DFT results

- interstitial C near the interface of nitrided SiO2 on the polar faces of 4H-SiC, 0.6 Å into the amorphous SiO2 from interface 2, the C face, (000-1), of 4H-SiC against nitrided SiO2, bonded to 1 C + 3 Si at charge +2, bonded to 1 C + 2 Si at charge -4: TASK (remark: one site in one model; includes a wider rearrangement of the stack; the defect moves or rebonds away from this site; its depth differs with its charge; the same calculation in HSE06 missed its lab check) effective Hubbard correlation energy U of the defect at charge 0 3.09 eV